Computed values

When Hf(NMe2)4 adsorbed on Ge(100)-(2×1), with one Cl on each dimer atom (coverage 0.78 per nm², reacted: HfC8H24N4Cl (with Cl from the surface, on Ge)) is calculated with rev-vdW-DF2//r²SCAN+rVV10 (remark: not checked against measurements; other products may be lower), the reactive adsorption energy from the gas (negative if exothermic) is -1.07 eV.

We ran r²SCAN+rVV10 on tetragonal (P42/nmc) Hf0.5Zr0.5O2 with Si on 9.38% of the cation sites (stress-free, one quasi-random Zr15Hf14Si3O64 cell) (remark: not checked against measurements; the tetragonal cell is distorted, and is tetragonal only on average; the cell is held, and may deform if free) and found that its mean high-frequency relative permittivity is 4.75.

We ran r²SCAN on fluorite CoSi₂ Σ11 (113)[1-10] STGB containing Ni substituted for Si (solute coverage of 2.13 nm⁻²) and found that its closest Ni-Si approach is 2.15 angstrom, its closest Ni-Co approach is 2.34 angstrom and its expansion normal to the boundary relative to the clean boundary is -0.04 angstrom.

We ran rev-vdW-DF2//r²SCAN+rVV10 on the reaction Hf(NEtMe)4 → Hf(NEtMe)3* + NEtMe* (dissociative adsorption) on bare m-HfO₂(-111) (1.31 nm² surface cell) (remark: not checked against measurements; a more strongly bound state lies off this path) and found that its precursor-state adsorption energy before reaction (negative = bound) is -2.86 eV.

When an N atom (in C2H6N; bonded to 2 C, and to 2 Mo of the surface) of the adsorbed product of the step Ti(NMe2)4 → Ti(NMe2)3* + NMe2* on clean (110) surface of molybdenum (coverage 0.89 × 10¹⁴ cm⁻²) is calculated with r²SCAN ΔSCF on r²SCAN+rVV10 geometries (remark: not checked against measurements; the product may have lower forms), the N 1s BE shift vs. N bonded to 2 C and Ti in Ti(NMe2)4(g) (adsorbate-free surface WF added) is 0.29 eV, the initial-state part of the N 1s shift (relative to N bonded to 2 C and Ti in gaseous Ti(NMe2)4, after adding the adsorbate-free surface's work function) is 2.46 eV and the final-state (screening) part of the N 1s shift (relative to N bonded to 2 C and Ti in gaseous Ti(NMe2)4, after adding the adsorbate-free surface's work function) is -2.17 eV.

We ran HSE06-D3//r²SCAN+rVV10 on Zr(NMe2)4 adsorbed on β-Si3N4(0001) with 6.0 F and 6.0 NH per nm² (0.67 intact molecules per nm²) (remark: not checked against measurements; at best metastable, as a reacted form is lower in r2SCAN+rVV10) and found that its adsorbate binding energy Eb (more negative = stronger binding) is -0.76 eV.

When Al on Zn's site next to a vacancy of Zn in wurtzite ZnO (space group P63mc) (in its lowest form at each charge) is calculated with HSE (remark: not checked against measurements), the formation energy relative to the unstrained crystal at -1.5% hydrostatic volume strain, defect charge 0 is -22 meV, the formation energy relative to the unstrained crystal at +1.5% hydrostatic volume strain, defect charge 0 is 4 meV, the strain-induced shift in formation energy under -2% in-plane biaxial strain on (001), charge state q = 0 is -30 meV, the strain-induced shift in formation energy under +2% in-plane biaxial strain on (001), charge state q = 0 is -52 meV, the formation enthalpy change of the defect in charge state 0 with uniaxial loading along [100] to -1% strain, preferred orientation is -13 meV and the formation enthalpy change of the defect in charge state 0 with uniaxial loading along [100] to +1% strain, preferred orientation is -18 meV.

We ran r²SCAN+rVV10 on P42/nmc tetragonal Hf₀.₅Zr₀.₅O₂, Ga on 12.5% of cation sites, compensating O vacancies on 3.12% of O sites (in-plane cell vectors of the polar phase's (111) plane scaled by -2% biaxial strain, own orientation of lowest energy, one special quasi-random Hf₁₄Zr₁₄Ga₄O₆₂ cell) (remark: the tetragonal cell is distorted, and is tetragonal only on average) and found that its mean Born charge of gallium is 3.29 e, its mean Born charge of hafnium is 5.21 e, its mean Born charge of zirconium is 5.27 e and its mean Born charge of oxygen is -2.58 e.

We ran CCSD(T)//ωB97X-D3(BJ) on the gas-phase dissociative electron attachment e⁻ + Te(CF3)Cl → Te(CF3)⁻ + Cl (remark: not checked against measurements) and found that its thermodynamic energy threshold E_thr at 0 K is -0.11 eV.

When Y on Al's site in L12 Al3Sc (space group Pm-3m) is calculated with RPBE (remark: not checked against measurements), the Ω_rel is 21.4 Å^3, the minimum dE_f/dε over defect orientations for biaxial tensile strain in the (001) plane is -182 meV/%, the maximum dE_f/dε over defect orientations for biaxial tensile strain in the (001) plane is -169 meV/%, the dE_f/dε for uniaxial stress ∥ [100] (ε > 0 in tension, min. over orientations) is -75 meV/% and the strain derivative of the defect formation energy for uniaxial stress along [100] (tensile strain positive), maximum over defect orientations is -65 meV/%.

When an O atom (bonded to 4 In; 3.84 Å from the defect) at an O vacancy holding two H (charge +2; as one H on metal and a hydroxyl; the missing O was bonded to 3 In; nearest metals In at 1.8 Å, In at 2.2 Å, In at 2.3 Å, In at 3.7 Å and In at 3.7 Å) in a-InGaO (In:Ga = 3:1) is calculated with HSE06 on r²SCAN geometries (remark: such values missed their lab check; a learned potential made the glass), the oxygen-17 quadrupolar coupling C_Q is 4.14 MHz.

When the band of the antisymmetric C-H stretch of CH3 bonded to In (4 modes per cell) at the reacting site after the step O-H* + InMe3 → O-InMe2* + CH4 on Q³ α-cristobalite SiO₂(101) surface (4.9 SiOH nm⁻²) (cell area 1.6 nm²) is calculated with GGA-PBEsol (remark: the product may have lower forms), the average length of the stretching bonds is 1.100 angstrom.

We ran ωB97M-V//ωB97X-D3(BJ) on B⁺ production from gas-phase BH⁺ by loss of atomic hydrogen (remark: not checked against measurements) and found that its energy change on dissociation at 0 K is 2.05 eV.

We ran ωB97X-D3(BJ) on gaseous Si(CH3)3(OC(CH3)(CHC(CH3)(O))) and found that its net dipole moment is 4.16 D.

When the reaction Hf(NO3)4 → Hf(NO3)3* + NO3* on amorphous Al2O3 with 7.2 OH per nm² (1.11 nm² cell, gas at 10 Pa) is calculated with transition-state theory on r²SCAN+rVV10 (remark: this method missed its lab check on sticking probabilities; a lower path may exist; includes a surface proton's move; one patch of a glass that a learned potential made; other bonds change too; the product can fall back, so it assumes a further step that takes 1 s; the slab has a lower form; with estimated vibrations), the log10 of the net rate per site in s⁻¹ at 150 °C, ignoring competing reactions is -8.2, the log10 of the net rate per site in s⁻¹ at 250 °C, ignoring competing reactions is -4.7, the log10 of the net rate per site in s⁻¹ at 350 °C, ignoring competing reactions is -3.9 and the log10 of the net rate per site in s⁻¹ at 450 °C, ignoring competing reactions is -3.9.

When an O vacancy in amorphous In-Ga oxide (In:Ga = 1:5) (180-atom sample no. 2) is calculated with r²SCAN + transition-state theory (remark: a learned potential made the glass; not checked against measurements), the base-10 logarithm of the defect diffusivity in cm²/s at 100 °C in the +2 charge state is -24.5, the base-10 logarithm of the defect diffusivity in cm²/s at 200 °C in the +2 charge state is -19.7, the base-10 logarithm of the defect diffusivity in cm²/s at 300 °C in the +2 charge state is -16.6 and the base-10 logarithm of the defect diffusivity in cm²/s at 400 °C in the +2 charge state is -14.4.

When the gas-phase dissociation MnOBr2 → MnOBr + Br is calculated with B2GP-PLYP-D3(BJ)//ωB97X-D3(BJ) (remark: not checked against measurements; spin-contaminated), the BDE(0 K) is 1.76 eV.

When the jump of one host Zr atom into a neighboring Zr vacancy in ZrAl (space group Cmcm) (4.27 Å jump with fractional vector 0, 0, 1) is calculated with LAK + a wind-force scattering model (remark: the same calculation in r2SCAN missed its lab check; may depend on the cell's size; its sign is often wrong in transition metals), the electromigration wind-force coefficient K, Z*_wind × ρ, with j parallel to the jump vector (negative = force in the direction of electron flow) is -398 μΩ cm.

When Sb-doped Si (Fd-3m, 2.3×10²⁰ cm⁻³, 0.463 at.% substitutional Sb) (neutral dopants arranged periodically, cell fixed to the undoped r2SCAN cell) is calculated with r²SCAN (remark: not checked against measurements), the calculated lattice-strain contribution to the doping-induced band gap change is 0.004 eV.

We ran B2GP-PLYP-D3(BJ)//ωB97X-D3(BJ) on the reaction Ni(CO)₂(PF₃)(g) + e⁻ → Ni(CO)(PF₃)⁻(g) + CO⁺(g) + e⁻ (remark: not checked against measurements; the double hybrid and the other functionals disagree; spin-contaminated) and found that its thermodynamic energy threshold E_thr at 0 K is 16.72 eV.

When the CHCHCHCHCHO* + O* → CHCHCCHCHO* + OH* step on the (0001) surface of Ru is calculated with RPBE//rev-vdW-DF2 (remark: not checked against measurements), the surface reaction energy ΔE, each adsorbate in its own cell is 0.39 eV.

When La-doped monoclinic HfO₂ (P21/c) with La on 12.5% of cation sites and charge-compensating vacancies on 3.12% of O sites (cell and ions relaxed to zero stress, single Hf₂₈La₄O₆₂ SQS cell) is calculated with r²SCAN (remark: not checked against measurements), the min(apc, bpc, cpc) is 5.198 angstrom, the intermediate pseudocubic lattice parameter is 5.236 angstrom and the longest pseudocubic lattice parameter is 5.354 angstrom.

We ran ωB97X-D3(BJ) on gaseous MnMe(CO)3⁺ (sextet, cation of: tricarbonyl(methyl)manganese) (remark: a ground state's spin is unsure) and found that its zero-point energy is 1.503 eV.

We ran r²SCAN on S migration by the interstitial mechanism in CuAl2 (space group I4/mcm) (at the highest saddle for diffusion in three dimensions, S next to 4 Al and 2 Cu, host Al displaced off the lattice sites) (remark: rough, from a coarse k-mesh) and found that its Ω_rel is 26.0 Å^3.

We ran RPBE + transition-state theory with r²SCAN vibrations on silicon-on-ruthenium-site plus ruthenium monovacancy pair in orthorhombic Ru₂Si (space group Pnma) (remark: the same calculation in r2SCAN missed its lab check on diffusion in compounds; a lower path may exist) and found that its log₁₀ of the defect's own diffusivity parallel to a (cm²/s, not multiplied by defect concentration) at 300 °C is -14.5.

When adsorbed MoCl₅ on hydroxylated anatase-TiO₂(001), 4.7 terminal OH/nm² (0.78 intact molecules per nm²) is calculated with RPBE-D3//r²SCAN+rVV10 (remark: not checked against measurements; the real surface's reconstruction is left out), the adsorbate binding energy Eb (more negative = stronger binding) is -1.24 eV.

We ran RPBE//rev-vdW-DF2 on the reaction Rh(C2H4)2(acac)(g) + 23/4 O2(g) → Rh(s) + 2 C2H4(g) + 5 CO2(g) + 7/2 H2O(g) (acac: acetylacetonate) (remark: this method missed its lab check, putting depositions too far uphill) and found that its E_elec(products) − E_elec(reactants) is -23.48 eV, its reaction free energy at 200 °C with each gas at 1 bar is -25.99 eV, its reaction free energy at 300 °C with each gas at 1 bar is -26.51 eV and its reaction free energy at 400 °C with each gas at 1 bar is -27.02 eV.

When an O vacancy in amorphous In-Zn oxide (In:Zn = 1:5) (150-atom sample no. 6) is calculated with DD-PBE0 (remark: a learned potential made the glass; not checked against measurements), the macroscopic migration barrier, highest saddle on the easiest long-range path minus deepest-site energy, q = +2 is 1.16 eV.

We ran r²SCAN-D4//ωB97X-D3(BJ) on gaseous FeI(CO)4⁺ (singlet, cation of: tetracarbonyliodoiron) and found that its ΔE(singlet → triplet) excluding zero-point energy is 0.76 eV and its quintet-state electronic energy relative to the singlet state is 1.36 eV.

When the bimolecular gas-phase exchange AlF₃ + SiH₂Cl₂ → AlHF₂ + SiHCl₂F is calculated with CCSD(T)//ωB97X-D3(BJ) (remark: not checked against measurements), the ΔH_rxn at 298 K is 24.2 kJ/mol.

When rearranged bare β-Ga₂O₃(010) after HBr adsorption to a coverage of 2.9 nm⁻² (1.37 nm² surface cell) is calculated with RPBE//r²SCAN+rVV10, the shift of the vacuum level from the unmodified surface, relative to the potential deep in the slab is -0.04 eV.

We ran r²SCAN on a Ga atom (bonded to 4 O at 1.83 to 1.87 Å) (the higher in coupling of 2 such) in low-density amorphous InGaZnO₄ (4.75 g/cm³) (quenched sample no. 5, free of defects) (remark: such values missed their lab check; a learned potential made the glass) and found that its C_Q (e²qQ/h) of ⁷¹Ga is 7.7 MHz and its quadrupole asymmetry parameter η is 0.20.